Task: estimate the r²SCAN+rVV10 result for the ligand transfer F* + BBr3 → Br* + BFBr2, which hands Br to a top Zr atom (originally bonded to 6 F) on β-ZrF4(100) (1.54 nm² cell).
Answer: d_Br-Zr (new bond, product) 2.47 Å